Within r²SCAN, As25BaS10Sc35 (#25) is found to have a shear elastic modulus of 59 GPa and a Young's modulus of 144 GPa.

scandium aluminum arsenide (ScAl19As20) (#81) was studied in r²SCAN, where its shear elastic modulus equals 40 GPa and its Young's modulus equals 103 GPa.

Within r2SCAN+U, magnesium ruthenium tungsten oxide (Mg3RuW4O16) (#13) is found to have a shear elastic modulus of 75 GPa and a Young's modulus of 194 GPa.

AsMgNTh (#166) was studied in r²SCAN, where its shear elastic modulus equals 56 GPa and its Young's modulus equals 139 GPa.